Simulation summary

Q: What does MACE-MPA-0 (machine-learned potential) give for cobalt on the nickel site in TbNiBC in P4/nmm, #129 (1 of 8 replaced)?
A: The substitution energy is 0.28 eV.

Q: What does hybrid DFT (HSE06) give for carbon on the nitrogen site (next to 4 Sc and 2 Y) in ordered YSc2.5Al0.5N4 in C2/m, #12 (1 of 16 replaced) (remark: doubtful: it includes the strain energy of another functional's geometry)?
A: The substitution energy is 4.19 eV.